Computed values

r2SCAN run on CsAlS2 [C2/c], +0.8% uniaxial strain along [010] finished: softest optical mode frequency at q = 0 (negative if unstable) = 38.31 cm^-1, direction-averaged optical dielectric constant = 3.243, directionally averaged long-wavelength refractive index = 1.801
r2SCAN run on MgCd3Te4 [Pmm2] finished: softest optical mode frequency at q = 0 (negative if unstable) = 33.77 cm^-1
r2SCAN run on Nb8AsP7 [Cmm2], under biaxial strain of -0.8% in the (010) plane finished: softest optical mode frequency at q = 0 (negative if unstable) = 94.58 cm^-1
PBEsol run on SrCaSb4 [P-1] finished: softest optical mode frequency at q = 0 (negative if unstable) = 39.78 cm^-1
PBEsol run on Sn2GePb5 [Pm], under biaxial strain of +4.5% in the (001) plane finished: softest optical mode frequency at q = 0 (negative if unstable) = 15.79 cm^-1
r2SCAN run on LaCo2Si [R-3m] finished: softest optical mode frequency at q = 0 (negative if unstable) = 77.84 cm^-1
PET-OMAD-S (machine-learned potential) run on Y2SbTe [P4/mmm], same cell size and shape as In2SbTe finished: softest optical mode frequency at q = 0 (negative if unstable) = 51.59 cm^-1
EAM (force field) run on MgPd2Ag [Fm-3m] finished: softest optical mode frequency at q = 0 (negative if unstable) = 123.1 cm^-1
r2SCAN run on Cd2MgSeTe2 [C2] finished: softest optical mode frequency at q = 0 (negative if unstable) = 25.88 cm^-1, average κL at 300 K = 0.889 W/(m·K), mean phonon thermal conductivity κph at 300 K, excluding phonon-isotope scattering = 0.892 W/(m·K)
rigid-ion Morse (force field) run on lithium metastannate [Cmmm], +1.2% uniaxial deformation along [100] finished: softest optical mode frequency at q = 0 (negative if unstable) = 190.4 cm^-1
r2SCAN run on YbPdAu4 [F-43m] finished: softest optical mode frequency at q = 0 (negative if unstable) = 29.00 cm^-1
WC run on CsRbZnSe [F-43m] finished: softest optical mode frequency at q = 0 (negative if unstable) = 64.23 cm^-1
r2SCAN+D3(BJ) run on Sc2AsPSe8 [P1] finished: softest optical mode frequency at q = 0 (negative if unstable) = 44.64 cm^-1
rVV10 run on SbI3Br2Cl6 [P-1], at 4.5 GPa finished: softest optical mode frequency at q = 0 (negative if unstable) = 56.31 cm^-1
PET-OMAD-S (machine-learned potential) run on In2Ga2As3Sb [P3m1] finished: softest optical mode frequency at q = 0 (negative if unstable) = 29.19 cm^-1
r2SCAN+D3(BJ) run on magnesium metagermanate [P2_1/m], biaxially strained by +3.6% in the (001) plane, cell otherwise fixed finished: softest optical mode frequency at q = 0 (negative if unstable) = 84.47 cm^-1